Computed values

## amorphous phase of InGaZnO4 (270 K/ps quench), O atom (bonded to 2 In, 1 Ga and 1 Zn; 3.20 Å from the defect) at interstitial H (charge -1; as a hydroxyl; nearest metals Zn at 2.5 Å, In at 2.7 Å, Ga at 2.9 Å, In at 3.0 Å and In at 3.0 Å)
DFT-r2SCAN results
remark: not checked against measurements; a learned potential made the glass; it may ionize in a larger cell; metals trap two of the electrons, and in HSE06 such forms are almost never as stable as charge +1; without the cell's charged background, about 0.2 eV higher per unit of positive charge; with the core hole its sign may differ
initial-state O 1s core-level shift (CLS) from the mean O binding energy in the defect-free film: 0.59 eV
defect-induced initial-state shift in the O 1s binding energy of the same atom: -0.02 eV